Computed values

At the r²SCAN level, NASICON-type AgHf₂(PO₄)₃ shows an E_hull of 0.0 meV atom⁻¹, an atomization energy per atom of 6.11 eV/atom, a theoretical density of 4.87 g/cc and a ΔE_f with SOC of -2.778 eV/atom.
According to r²SCAN+rVV10, Pb₅I₂F₈ (#160) has an E_hull of 48 meV atom⁻¹, an atomization energy per atom of 3.89 eV/atom, a theoretical density of 8.03 g/cc and a ΔE_f with SOC of -2.064 eV/atom.
According to r²SCAN, LiLa(CO₃)₂ (#15) has an E_hull of 0.0 meV atom⁻¹, an atomization energy per atom of 6.12 eV/atom and a theoretical density of 3.90 g/cc.
According to r²SCAN, CdAl₄As₄Se (#160) has an E_hull of 11 meV atom⁻¹, an atomization energy per atom of 3.59 eV/atom and a theoretical density of 4.17 g/cc.